Simulation summary

Task: estimate the r2SCAN result for the (010) surface plane of titanium monosilicide (Cmmm) (film 6.2 angstroms in thickness).
Answer: D(E) averaged from about 0.2 eV below to about 0.2 eV above EF 0.669 states/eV per atom

Task: estimate the LDA result for dhcp cobalt metal (P6_3/mmc).
Answer: D(E) averaged from about 0.2 eV below to about 0.2 eV above EF 0.981 states/eV per atom, mean Fermi speed 3.055 10⁵ m/s, spin polarisation of the electronic states near the Fermi level -64.12 % and highest spin moment of any atom 1.640 Bohr magnetons
In experiments on Co (phase not stated), the ordered moment is 1.71 μB (for Co, spin moment, 3d plus 4s, neutron diffraction).

Q: What does PBE give for the (11-20) surface plane of zirconium sulfocarbide MAX phase (film 6.8 angstroms in thickness)?
A: The D(E) averaged from about 0.2 eV below to about 0.2 eV above EF is 0.561 states/eV per atom.

Task: estimate the PBE result for the (11-20) surface of NiCu3 (R-3m) (7.5 Å film).
Answer: D(E) averaged from about 0.2 eV below to about 0.2 eV above EF 0.590 states/eV per atom, spin polarisation of the electronic states near the Fermi level -23.87 % and highest spin moment of any atom 0.524 Bohr magnetons

Task: estimate the PBE result for the (11-20) surface plane of N2SiTi (R-3m) (film 6.9 angstroms in thickness).
Answer: D(E) averaged from about 0.2 eV below to about 0.2 eV above EF 0.388 states/eV per atom

Task: estimate the PBEsol result for the (100) surface plane of D022-ordered CrNi3 (film 6.9 angstroms in thickness) (remark: not the ground state).
Answer: D(E) averaged from about 0.2 eV below to about 0.2 eV above EF 1.272 states/eV per atom, spin polarisation of the electronic states near the Fermi level 21.66 % and highest spin moment of any atom 2.649 Bohr magnetons

Q: What does PBE give for the (11-20) surface plane of strontium gallium aluminum silicide SrGaAl2Si (P-3m1) (film 6.3 angstroms in thickness)?
A: The D(E) averaged from about 0.2 eV below to about 0.2 eV above EF is 0.220 states/eV per atom.

Task: estimate the r2SCAN+rVV10+SOC result for the (110) surface plane of intermetallic NaAuPb (Fmmm) (film 9.8 angstroms in thickness).
Answer: D(E) averaged from about 0.2 eV below to about 0.2 eV above EF 0.323 states/eV per atom